| compound | symmetry | functional | DOS at the Fermi level (SOC included) [per eV per atom] |
|---|---|---|---|
| Ir2GaAl3 | Pmc21 | DFT-r2SCAN | 0.23 |
| tetragonal Y5Au4Al | P4/mmm | DFT-r2SCAN | 0.51 |
| Zn2Al2Sn | I4/mmm | DFT-r2SCAN | 0.38 |
| orthorhombic YSn | Cmcm | DFT-r2SCAN | 0.49 |